Computed values

At the r²SCAN+rVV10 level, Ba₂CdTe₃ (Pnma, no. 62) shows a density ρ of 5.68 g/cm^3, an energy relative to competing phases of -5 meV atom⁻¹ and a cohesive energy of 3.78 eV/atom.
At the r2SCAN level, La₃Ni₄Ga₄ (I4̄3m, no. 217) shows a density ρ of 7.41 g/cm^3, an energy relative to competing phases of 23 meV atom⁻¹, a cohesive energy of 4.37 eV/atom and a DOS at EF of 0.57 per eV per atom.
According to r2SCAN, Fe₆Ga (C2/m, no. 12) has a density ρ of 8.04 g/cm^3, an energy relative to competing phases of 1 meV atom⁻¹, a cohesive energy of 4.48 eV/atom and a DOS at EF of 0.51 per eV per atom.
According to r²SCAN+rVV10, Rb₂LiVS₄ (Fddd, no. 70) has a density ρ of 2.73 g/cm^3, an energy relative to competing phases of -20 meV atom⁻¹ and a cohesive energy of 3.95 eV/atom.
At the r2SCAN level, SnSi₂O₆ (C2/c, no. 15) shows a density ρ of 4.12 g/cm^3, an energy relative to competing phases of 52 meV atom⁻¹ and a cohesive energy of 5.88 eV/atom.
At the r²SCAN+U level, Cs2MoF6 (P-3m1) shows a density ρ of 4.61 g/cm^3 and an energy relative to competing phases of -61 meV atom⁻¹.
At the r²SCAN+rVV10 level, elemental fluorine (Cmce, no. 64) shows a density ρ of 2.42 g/cm^3, an energy relative to competing phases of -93 meV atom⁻¹ and a cohesive energy of 0.94 eV/atom. As measured, F (solid) has a cohesive energy of 0.84 eV per atom (0 K). As measured, F2 (solid) has a density of 1.9 g/cm³.
At the r2SCAN level, WC-type ruthenium monoboride shows a density ρ of 9.23 g/cm^3, an energy relative to competing phases of -58 meV atom⁻¹, a cohesive energy of 6.58 eV/atom and a DOS at EF of 0.25 per eV per atom.
According to r²SCAN+rVV10, CsTaTe₃ (P6₃/mmc, no. 194) has a density ρ of 6.50 g/cm^3, an energy relative to competing phases of 12 meV atom⁻¹, a cohesive energy of 4.07 eV/atom and a DOS at EF of 0.36 per eV per atom.
At the r²SCAN+rVV10 level, La₄N₂Cl (P3̄m1, no. 164) (treated as non-magnetic) shows a density ρ of 6.24 g/cm^3, a cohesive energy of 5.50 eV/atom and a DOS at EF of 0.624 per eV per atom.
According to r²SCAN+U, Bi₅Fe₂O₁₂ (C2/m, no. 12) has a density ρ of 8.65 g/cm^3, an energy relative to competing phases of 57 meV atom⁻¹ and a DOS at EF of 0.27 per eV per atom.
According to r²SCAN+rVV10, LiCl·H2O (Cmcm) has a density ρ of 1.86 g/cm^3, an energy relative to competing phases of -6 meV atom⁻¹ and a cohesive energy of 3.61 eV/atom. Experiment gives LiCl(H2O) (phase not stated) a density of 1.78 g/cm³ (298 K).
According to r2SCAN, Ru₂MoGa (Fm3̄m, no. 225) has a density ρ of 10.79 g/cm^3, an energy relative to competing phases of 63 meV atom⁻¹, a cohesive energy of 5.44 eV/atom and a DOS at EF of 0.54 per eV per atom.
According to r2SCAN, La₁₆Al₁₃ (P6̄2m, no. 189) has a density ρ of 5.21 g/cm^3, an energy relative to competing phases of 5 meV atom⁻¹, a cohesive energy of 4.20 eV/atom and a DOS at EF of 0.71 per eV per atom.
At the r2SCAN level, Ti₂Ge (P6̄2m, no. 189) shows a density ρ of 5.74 g/cm^3, an energy relative to competing phases of -4 meV atom⁻¹, a cohesive energy of 5.09 eV/atom and a DOS at EF of 0.54 per eV per atom.
At the r²SCAN+rVV10 level, Hg₂Cd₂TeSe₃ (C2, no. 5) shows a density ρ of 6.83 g/cm^3, an energy relative to competing phases of 35 meV atom⁻¹ and a cohesive energy of 2.28 eV/atom.
According to r²SCAN+U, Ba₃V₂O₇ (I4/mmm, no. 139) has a density ρ of 6.17 g/cm^3 and an energy relative to competing phases of 52 meV atom⁻¹.
According to r²SCAN+rVV10, rhombohedral dibismuth tritelluride (R3̄m, no. 166) (treated as non-magnetic) has a density ρ of 7.59 g/cm^3 and a cohesive energy of 2.79 eV/atom. In experiments on Bi2Te3 (R-3m), the density is 7.5 g/cm³ (solid at its melting point) and the cohesive energy is 2.34 eV per atom (heats of formation).
At the r2SCAN level, C15 ThMg₂ shows a density ρ of 5.95 g/cm^3, an energy relative to competing phases of 4 meV atom⁻¹, a cohesive energy of 3.12 eV/atom and a DOS at EF of 0.84 per eV per atom.
According to r2SCAN, Sr3(BO3)2 (R-3c) has a density ρ of 4.26 g/cm^3 and a cohesive energy of 6.26 eV/atom.
At the r2SCAN level, FeB-type manganese monoboride (Pnma, no. 62) shows a density ρ of 6.55 g/cm^3, an energy relative to competing phases of -80 meV atom⁻¹, a cohesive energy of 5.16 eV/atom and a DOS at EF of 0.20 per eV per atom. Experiment gives it a density of 6.2 g/cm³ (288 K).
At the PBEsol level, Zr₃TiN₄ (R3̄m, no. 166) shows a density ρ of 7.01 g/cm^3, an energy relative to competing phases of 37 meV atom⁻¹ and a DOS at EF of 0.34 per eV per atom.
According to r2SCAN, Mg₂PtSi (P6₃/mmc, no. 194) has a density ρ of 6.70 g/cm^3, an energy relative to competing phases of -12 meV atom⁻¹, a cohesive energy of 4.11 eV/atom and a DOS at EF of 0.20 per eV per atom.
According to r2SCAN, chalcopyrite lithium selenoindate has a density ρ of 4.41 g/cm^3, an energy relative to competing phases of -72 meV atom⁻¹ and a cohesive energy of 3.31 eV/atom. In experiments on LiInSe2 (orthorhombic, Pna21), the density is 4.47 g/cm³.
According to r2SCAN, Sr₄Nb₄O₁₁ (P4/mmm, no. 123) has a density ρ of 5.71 g/cm^3, an energy relative to competing phases of 97 meV atom⁻¹, a cohesive energy of 6.29 eV/atom and a DOS at EF of 0.23 per eV per atom.
At the r2SCAN level, Sr₂ScF₇ (P2₁/c, no. 14) shows a density ρ of 4.31 g/cm^3, an energy relative to competing phases of -28 meV atom⁻¹ and a cohesive energy of 5.65 eV/atom.
At the r²SCAN+rVV10 level, Th₃Sn₂N₂ (C2/m, no. 12) shows a density ρ of 9.25 g/cm^3, an energy relative to competing phases of -43 meV atom⁻¹, a cohesive energy of 6.45 eV/atom and a DOS at EF of 0.16 per eV per atom.
According to r2SCAN, Y3Cu4Ge4 (Immm) has a density ρ of 7.00 g/cm^3, an energy relative to competing phases of -21 meV atom⁻¹, a cohesive energy of 4.64 eV/atom and a DOS at EF of 0.19 per eV per atom.
At the r2SCAN level, Ti₄Os₅Al (P4/mmm, no. 123) shows a density ρ of 13.49 g/cm^3, an energy relative to competing phases of 2 meV atom⁻¹, a cohesive energy of 7.05 eV/atom and a DOS at EF of 0.24 per eV per atom.
At the r2SCAN level, rocksalt zirconium monoarsenide shows a density ρ of 6.78 g/cm^3, an energy relative to competing phases of 65 meV atom⁻¹, a cohesive energy of 5.55 eV/atom and a DOS at EF of 0.50 per eV per atom.
At the r2SCAN level, antifluorite dirhodium phosphide shows a density ρ of 9.42 g/cm^3, an energy relative to competing phases of -213 meV atom⁻¹, a cohesive energy of 5.59 eV/atom and a DOS at EF of 0.30 per eV per atom. In the lab, Rh2P (Fm-3m) shows a density of 9.367 g/cm³ (x-ray).
At the PBEsol level, Y12Ni6Pb (Im-3) shows a density ρ of 6.07 g/cm^3 and a DOS at EF of 1.11 per eV per atom.